{"compound": "orthorhombic B10Ba2Pt", "space_group": "Pbam", "system": "temperature: 300, bands: hse06", "method": "Boltzmann transport with scattering in proportion to the density of states (r2SCAN's bands fitted to HSE06's, with spin-orbit coupling)", "S (undoped, T = 300 K, τ⁻¹ ∝ DOS) [uV/K]": -234}